DFT results

ordered HfS1.5Te0.5 (space group Pm), ultrathin sheet, 1 monolayer | r2SCAN+D3(BJ) | electron affinity: 4.93 eV
CaCuO2(001) (space group Cmcm), slab thickness = 3.8 Å | HSE12s (remark: doubtful: this k-mesh is coarse for a metal) | electron affinity: 3.91 eV
Ge3N4, (0001) film, about 8 Å thick, with Sb for the outermost N | MS2 | electron affinity: 4.44 eV
MgCdSSe(100) (space group Pmn2_1), slab thickness = 6.2 Å | GGA-PBEsol | electron affinity: 3.67 eV